First-principles data

Formula & Symmetry & Case & Functional & Remark & Vacuum work function [eV] \\
\hline
orthorhombic TaPd₂ & #71 & (100)-oriented surface, 7.1 Å film & mBEEF & - & 4.44 \\
ZrMnPt2 & - & (100) film, about 8 Å thick, with Fe for the outermost Mn & HSE & doubtful & 4.14 \\
tetragonal Mg₄NiCu & #124 & (101)-oriented surface, 6.0 Å film & r²SCAN & - & 3.77 \\
FeNiTe & - & sheet & DFT-LDA & - & 4.12 \\
W3Mo3Al2 & R32 & (10-10) surface, 6.0 Å film & r²SCAN & - & 4.36 \\
ZrPtPd2 & Cmcm & (001) surface, 4.6 Å film & SOGGA & - & 4.86 \\
GaAl2As2Sb & Imm2 & (010) surface, 6.2 Å film & GGA-PBEsol & - & 4.82 \\
trigonal FeCo₆Pd & #156 & (11-20)-oriented surface, 6.3 Å film & HSE12 & doubtful: the run may have ended in a false, metastable or unconverged electronic or spin state & 4.10 \\
hexagonal Ni₃GaTe₂ & #194 & atomically thin sheet, 4 layers & rVV10 & - & 4.45 \\
Pt2In3 & - & (0001) film, about 11 Å thick, with Ga for the outermost In & GGA-PBEsol & doubtful & 4.83 \\
CaCo2As2 & P4/nmm & (100) surface, 4.0 Å film & DFT-LDA & - & 3.78 \\
Zr2Pt2AlBi & I-42d & (110) surface, 8.9 Å film & r²SCAN & - & 3.92 \\
hexagonal Hf₂Fe₃Sn & #194 & (10-10)-oriented surface, 8.8 Å film & r²SCAN & - & 3.97 \\
tetragonal RuRh₈ & #139 & (100)-oriented surface, 4.0 Å film & GGA-PBEsol & - & 4.51 \\
cubic VAl₁₂ & #204 & (001)-oriented surface, 3.8 Å film & HSE & - & 4.04 \\
tetragonal NbPd₄ & #87 & (100)-oriented surface, 15.6 Å film & GGA-PBEsol & - & 4.55 \\
PtSSe & - & I atom occupying a Se lattice site (site 3 of 4) in a sheet, 1 in 12 & r²SCAN & doubtful & 4.69 \\
monoclinic Pd₈SbSe₂ & #12 & (100)-oriented surface, 7.0 Å film & GGA-PBEsol & - & 4.74 \\
tetragonal Sr₄Ca₃ & #139 & (101)-oriented surface, 9.1 Å film & HSE & - & 2.60 \\
cubic Fe₃As & #221 & (111)-oriented surface, 4.1 Å film & HSEsol & doubtful & 4.39 \\
TiPtCuAl & F-43m & (110) surface, 6.5 Å film & r²SCAN & - & 4.47 \\
tetragonal NbCu₂ & #139 & (100)-oriented surface, 6.8 Å film & DFT-LDA & - & 4.60 \\
monoclinic HfTaSe₂Te₂ & #10 & atomically thin sheet, 2 layers & r2SCAN+D3(BJ) & - & 4.66 \\
tetragonal TiVAl₂ & #123 & (110)-oriented surface, 7.7 Å film & GGA-PBEsol & - & 4.19 \\